Computed values

MgCo2In [Fm-3m] by SevenNet-l3i5 (machine-learned potential) -> lowest optical-branch frequency at the BZ center (negative for an imaginary mode) 124.8 cm-1
PbTi2SnO6 [Amm2], (001) in-plane biaxial strain of +2.4% by DFT (PBEsol) -> lowest optical-branch frequency at the BZ center (negative for an imaginary mode) 57.11 cm-1
GaY2BP4 [Pm] by DFT (PBEsol) -> lowest optical-branch frequency at the BZ center (negative for an imaginary mode) 41.75 cm-1
NbNiCu2 [P4mm], lattice fixed to that of MoNiCu2 by MACE-MPA-0 (machine-learned potential) -> lowest optical-branch frequency at the BZ center (negative for an imaginary mode) 122.7 cm-1
Cd2HgS2Te [P3m1] by r2SCAN meta-GGA -> lowest optical-branch frequency at the BZ center (negative for an imaginary mode) 20.02 cm-1
Ga2AlBSb4 [P3m1] by PET-OMat-S (machine-learned potential) -> lowest optical-branch frequency at the BZ center (negative for an imaginary mode) 35.23 cm-1
Ti2Cd [I4/mmm], lattice fixed to that of Ti2Ir by DFT (PBEsol) -> lowest optical-branch frequency at the BZ center (negative for an imaginary mode) 217.4 cm-1
Cd4S2SeTe [Amm2] by Stillinger-Weber (force field) -> lowest optical-branch frequency at the BZ center (negative for an imaginary mode) 69.47 cm-1
Ca4SeTe3 [R3m] by DFT (PBEsol) -> lowest optical-branch frequency at the BZ center (negative for an imaginary mode) 11.71 cm-1
Lu4Pd3PtBi4 [P-43m] by r2SCAN meta-GGA -> lowest optical-branch frequency at the BZ center (negative for an imaginary mode) 75.20 cm-1
RbScS2 [P63/mmc] by rev-vdW-DF2 -> lowest optical-branch frequency at the BZ center (negative for an imaginary mode) 66.51 cm-1
Cs2PbF6 [P-3m1] by DFT-LDA -> lowest optical-branch frequency at the BZ center (negative for an imaginary mode) 68.39 cm-1